Calculated properties

LAK on r²SCAN geometries gives a Ga atom (bonded to 4 O; 2.24 Å from the defect) at an O vacancy (charge +2; the missing O was bonded to 1 In and 2 Ga; nearest metals Ga at 1.9 Å, Ga at 2.2 Å, In at 2.7 Å, Ga at 3.2 Å and Zn at 3.5 Å) in amorphous InGaZnO4 of low density (5.24 g/cm³) (remark: such values missed their lab check; a learned potential made the glass) a ⁷¹Ga quadrupolar coupling constant C_Q of 16.9 MHz.